First-principles data

We ran rev-vdW-DF2 on solid Mg(C13H19N2)2 (C13H19N2 has SMILES CC(C)N=c1cccccc1[N-]C(C)C) (molecular crystal in the P21/c structure, primitive cell of 4 formula units) and found that its mean Mg-N bond length is 2.059 Å, its shortest intermolecular C-H contact is 2.66 Å, its shortest intermolecular H-H contact is 2.15 Å and its shortest intermolecular C-C contact is 3.48 Å.